Simulation summary

With ωB97M-V/SMD//B3LYP-D4, we obtain for the aqueous cleavage of the Si-N bond of SiF3-NHSi(NH2)3 (a cluster model of silicon nitride) by H3PO4 (3 further explicit waters, etchant at 1 mol/L, associative path) (remark: this method missed its lab check; the change with temperature is unreliable; ωB97M-V's Si-N barriers are far below those from measured etch rates) a largest free energy barrier at 80 °C measured from the reactants or any preceding minimum of 36.9 kJ mol⁻¹, a log10 of the Eyring rate constant per bond (s⁻¹) at 80 °C and 1 M etchant of 7.4, a largest free energy barrier at 160 °C measured from the reactants or any preceding minimum of 39.9 kJ mol⁻¹ and a log10 of the Eyring rate constant per bond (s⁻¹) at 160 °C and 1 M etchant of 8.1.
Calculations on the Zn-O bond-breaking step in the etching of In, Ga, Zn or Sn oxide (e.g. IGZO or ITO, modeled by the Zn(OH)(H<sub>2</sub>O)<sub>2</sub>-OSn(OH)<sub>3</sub> cluster) by aqueous OH⁻ (hydrolysis in 1 M etchant with 3 extra explicit solvent waters) with ωB97M-V/SMD//B3LYP-D4 (remark: this method missed its lab check; the change with temperature is unreliable; the metal has fewer neighbors than in many solids, so may react far more easily than its film; the metal may hold too few waters; ωB97M-V's barriers on metals are below measured ones; forms with a further bridge, which can be much lower, were left out) yield a largest free energy barrier at 80 °C measured from the reactants or any preceding minimum of 34.4 kJ mol⁻¹ and a log10 of the Eyring rate constant per bond (s⁻¹) at 80 °C and 1 M etchant of 7.8.
With ωB97M-V/SMD//B3LYP-D4, we obtain for the cleavage by F⁻ with NH<sub>4</sub>⁺ of the Si–N bond of Si(OSiH<sub>3</sub>)<sub>3</sub>–NHSiH<sub>3</sub>, a silicon oxynitride cluster, in aqueous medium (associative reaction path, 1 M etchant as a preformed complex, 3 added explicit waters) (remark: this method missed its lab check; the change with temperature is unreliable; ωB97M-V's Si-N barriers are far below those from measured etch rates) a largest free energy barrier at 80 °C measured from the reactants or any preceding minimum of 62.8 kJ mol⁻¹ and a log10 of the Eyring rate constant per bond (s⁻¹) at 80 °C and 1 M preassociated etchant of 3.6.
With ωB97M-V/SMD//B3LYP-D4, we obtain for the aqueous cleavage of the B-O bond of BF2-OSi(OH)3 (a cluster model of borosilicate glass) by HF with HCl (3 further explicit waters, etchant at 1 mol/L, its parts already together, associative path) (remark: this method missed its lab check; the change with temperature is unreliable; rough, as its top isn't a saddle) a largest free energy barrier at 80 °C measured from the reactants or any preceding minimum of 65.7 kJ mol⁻¹ and a log10 of the Eyring rate constant per bond (s⁻¹) at 80 °C and 1 M preassociated etchant of 3.1.